According to r²SCAN+D3(BJ), C12H8AuN5O3 (space group No. 5) (-1.5% biaxial strain parallel to (001)) has a volume of 11 Å³/atom.